Computed values

When a Cl atom (in ClH2Si; bonded to Si) of reacted SiH2Cl2 (split into ClH2Si (on O) and Cl (on Al)) on hydroxylated α-Al2O3(1-102) substrate with 4.1 × 10¹⁴ terminal and 4.1 × 10¹⁴ bridging OH groups per cm² (coverage 0.82 per nm²) is calculated with PBEsol ΔSCF on r2SCAN+rVV10 geometries (remark: its lab check passed, but had no case like this; other products may be lower), the E_B(Cl 2p3/2) (adsorbate-free surface E_vac = 0, calibrated to one experimental line) is 205.87 eV.